Calculated properties

* aqueous [Ru(SO4)(H2O)5]⁺, octahedral, doublet, ligand bound by 1 sulfuryl O; ligand, in any protonation state: sulfate: ωB97M-V/SMD//B3LYP-D4 with no outer waters Wiberg bond order from Ru to the ligand's sulfuryl O 0.56, smallest Ru–O(water) Wiberg bond index (WBI) 0.33, max Wiberg BO for Ru–aqua bonds 0.41